{"formula": "tetragonal Be1 Co2", "sg": "I4/mmm, No. 139", "case": "(109) facet", "xc": "r2SCAN meta-GGA", "WF [eV]": 5.03}
{"formula": "tetragonal Ge1 V8 W1", "sg": "I41/a, No. 88", "case": "(231) facet", "xc": "r2SCAN meta-GGA", "WF [eV]": 3.96}
{"formula": "hexagonal Ge2 Mn3 Si1 Ti3", "sg": "P-62m, No. 189", "case": "(20-21) facet", "xc": "r2SCAN meta-GGA", "WF [eV]": 4.22}
{"formula": "monoclinic K2 S5 V2", "sg": "C2/c, No. 15", "case": "(010) facet", "xc": "r²SCAN+rVV10", "WF [eV]": 4.60}
{"formula": "tetragonal Co1 Ga1 Mn4", "sg": "P42/mmc, No. 131", "case": "(001) facet", "xc": "r2SCAN meta-GGA", "WF [eV]": 3.72}
{"formula": "L10 NiPd", "sg": "P4/mmm, No. 123", "case": "(101) facet", "xc": "r2SCAN meta-GGA", "WF [eV]": 4.67}
{"formula": "tetragonal Cu1 Mn2", "sg": "I4/mmm, No. 139", "case": "(105) facet", "xc": "r2SCAN meta-GGA", "WF [eV]": 4.20}
{"formula": "NbNiAs", "sg": "Pnma", "case": "(101) surface, no spin", "xc": "DFT (PBEsol)", "WF [eV]": 4.75}